compound & space group & theory & remark & result \\
\hline
Rb2SrOsO6 & Fm-3m, #225 & SevenNet-l3i5+D3(BJ) (machine-learned potential) & - & modulus of rigidity (Hill average) 35.15 GPa; Young's modulus (Voigt–Reuss–Hill average) 90.51 GPa; elastic tensor component C11 139.4 GPa; elastic tensor component C12 36.86 GPa; elastic tensor component C44 27.18 GPa; νH 0.288 \\
Fe5Sn & Cmmm, #65 & PET-OMat-S (machine-learned potential) & - & modulus of rigidity (Hill average) 56.56 GPa; Young's modulus (Voigt–Reuss–Hill average) 145.4 GPa; νH 0.286; aggregate compressional wave velocity VP 4.745 km/s; S-wave velocity of the polycrystalline material 2.599 km/s; elastic-constant Debye temperature TD 365.5 K \\
PtIr2Cu & P4/mmm, #123 & GGA-PBEsol & - & modulus of rigidity (Hill average) 120.9 GPa; Young's modulus (Voigt–Reuss–Hill average) 318.6 GPa; elastic tensor component C11 479.1 GPa; elastic tensor component C12 185.6 GPa; elastic tensor component C13 245.5 GPa; elastic tensor component C33 332.2 GPa \\
CaMgTl2BrCl5 & P1, #1 & GGA-PBEsol & - & modulus of rigidity (Hill average) 10.58 GPa; Young's modulus (Voigt–Reuss–Hill average) 28.48 GPa; max. Γ phonon freq. (computed cell) 285.7 cm-1; energy of mixing ΔE_mix (reference states: CaMgTl2Cl6 and CaMgTl2Br6, both in space group R-3) -2.651 meV per atom; νH 0.346; aggregate compressional wave velocity VP 3.144 km/s \\
ScCu4Ga & F-43m, #216 & PET-OMAD-S (machine-learned potential) & - & modulus of rigidity (Hill average) 53.07 GPa; Young's modulus (Voigt–Reuss–Hill average) 138.2 GPa; elastic tensor component C11 164.7 GPa; elastic tensor component C12 92.22 GPa; elastic tensor component C44 68.55 GPa; νH 0.302 \\
CoAl4As4Se & R3m, #160 & PET-OMat-S (machine-learned potential) & - & modulus of rigidity (Hill average) 31.22 GPa; Young's modulus (Voigt–Reuss–Hill average) 79.98 GPa; elastic tensor component C11 118.0 GPa; elastic tensor component C12 44.02 GPa; elastic tensor component C13 31.14 GPa; elastic tensor component C33 102.0 GPa \\
CoPtNi2N & P4/mmm & MACE-MPA-0 (machine-learned potential) & not the ground state & modulus of rigidity (Hill average) 80.08 GPa; Young's modulus (Voigt–Reuss–Hill average) 213.7 GPa; elastic tensor component C11 317.6 GPa; elastic tensor component C12 156.9 GPa; elastic tensor component C13 167.2 GPa; elastic tensor component C33 315.6 GPa \\
half-Heusler HfRhAs & F-43m & PET-OMAD-S+D3(BJ) (machine-learned potential) & - & modulus of rigidity (Hill average) 59.41 GPa; Young's modulus (Voigt–Reuss–Hill average) 160.2 GPa; elastic tensor component C11 233.7 GPa; elastic tensor component C12 146.5 GPa; elastic tensor component C44 73.06 GPa; νH 0.348 \\
CsRbK2OI2 & I4mm, #107 & GGA-PBEsol & - & modulus of rigidity (Hill average) 5.57 GPa; Young's modulus (Voigt–Reuss–Hill average) 14.66 GPa; elastic tensor component C11 28.39 GPa; elastic tensor component C12 10.58 GPa; elastic tensor component C13 5.10 GPa \\
ordered Sn0.25Si0.75 & Cmcm, #63 & r²SCAN & - & modulus of rigidity (Hill average) 52.94 GPa; Young's modulus (Voigt–Reuss–Hill average) 129.6 GPa; νH 0.224; Vickers hardness (empirical model) 7.994 GPa; aggregate compressional wave velocity VP 6.431 km/s \\
ScGaAl2N4 & Cmmm & PET-OMat-S (machine-learned potential) & - & modulus of rigidity (Hill average) 138.1 GPa; Young's modulus (Voigt–Reuss–Hill average) 344.8 GPa; νH 0.248; aggregate compressional wave velocity VP 9.225 km/s; S-wave velocity of the polycrystalline material 5.339 km/s; elastic-constant Debye temperature TD 829.5 K \\
Ba2Rh2Si5Ge & Amm2, #38 & MACE-MPA-0 (machine-learned potential) & - & modulus of rigidity (Hill average) 42.11 GPa; Young's modulus (Voigt–Reuss–Hill average) 109.1 GPa; max. Γ phonon freq. (computed cell) 326.3 cm-1; energy of mixing ΔE_mix (reference states: BaRhGe3 and BaRhSi3, both in space group I4mm) -2.319 meV per atom; νH 0.295; aggregate compressional wave velocity VP 5.040 km/s \\
Ca2Cu3Sn & R-3m & SevenNet-l3i5 (machine-learned potential) & - & modulus of rigidity (Hill average) 23.89 GPa; Young's modulus (Voigt–Reuss–Hill average) 63.56 GPa; elastic tensor component C11 99.22 GPa; elastic tensor component C12 42.17 GPa; elastic tensor component C13 46.49 GPa; elastic tensor component C33 92.08 GPa \\
ZnAlPS & R3m & PET-MAD-S 1.6 (machine-learned potential) & - & modulus of rigidity (Hill average) 41.79 GPa; Young's modulus (Voigt–Reuss–Hill average) 106.0 GPa; elastic tensor component C11 140.1 GPa; elastic tensor component C12 48.17 GPa; elastic tensor component C13 39.57 GPa; elastic tensor component C33 152.2 GPa \\
La2ScIn3Te6 & Cm, #8 & PET-OMat-S (machine-learned potential) & - & modulus of rigidity (Hill average) 12.84 GPa; Young's modulus (Voigt–Reuss–Hill average) 32.98 GPa; max. Γ phonon freq. (computed cell) 177.5 cm-1; energy of mixing ΔE_mix (reference states: ScInTe2 and LaInTe2, both in space group R3m) 12.56 meV per atom; νH 0.285; aggregate compressional wave velocity VP 2.785 km/s \\
Sc3Pt2 & P-3m1, #164 & PET-MAD-S 1.6 (machine-learned potential) & - & modulus of rigidity (Hill average) 41.08 GPa; Young's modulus (Voigt–Reuss–Hill average) 109.4 GPa; elastic tensor component C11 160.2 GPa; elastic tensor component C12 80.69 GPa; elastic tensor component C13 84.96 GPa; elastic tensor component C33 152.9 GPa \\